Computed values

Y7Cu3Te12 (space group P1) | AMSET without the carriers' screening of phonons (r2SCAN's bands fitted to HSE06's, with spin-orbit coupling) | AMSET-calculated electron mobility μe at 900 K: 16 cm² V⁻¹ s⁻¹ | AMSET-calculated power factor (PF) at 900 K, maximised over electron concentration: 14.6 μW/(cm K²) | n-type Seebeck coefficient S (10¹⁹ cm⁻³, 900 K, AMSET): -423 μV/K | maximum figure of merit zT under electron doping at 900 K using an assumed lattice thermal conductivity: 0.86 | μe (AMSET, 900 K, second-best axis): 18 cm² V⁻¹ s⁻¹ | electron POP scattering rate at 900 K (undoped crystal): 203.0 per ps
Mn2Ir (space group Cmmm) | r2SCAN, with independent particles | 365 nm k value of the film: 3.55 | Re(ñ) of the film at 365 nm: 2.57
Zn2GeSe4 (space group I-4) | r2SCAN+rVV10 | bulk modulus: 48 GPa
TaMoC (space group C2/m) | the Boltzmann equation for a metal (r2SCAN, scaled by Ziman's formula, with PBEsol's spin-orbit correction) | r2SCAN Ziman electron-phonon resistivity at 77 K, SOC-corrected where applicable: 2.07 micro-ohm cm
Sc2CuGa3 (space group Pmm2) | r2SCAN, from the optical spectrum | Drude plasma frequency: 4.55 eV
Ca2CdSb2 (space group Pnma) | HSE06+D3 | heat of formation: -0.9 eV per atom
Sr2Zn3O5 (131) surface (space group Amm2) | r2SCAN meta-GGA (remark: may be polar) | surface energy σ: 0.8 J m⁻²
MgTiMoSe4 (space group Cm) | r2SCAN meta-GGA | mass density: 5.71 g/cm3 | decomposition energy (negative if stable): 98 meV atom⁻¹ | crystal binding energy relative to isolated atoms: 4.21 eV per atom | D(EF): 0.37 per eV per atom